{"formula": "Li2BaW2O8", "sg": "P-3", "xc": "an optimally tuned hybrid with spin-orbit coupling", "calculated bandgap energy [eV]": 8.43}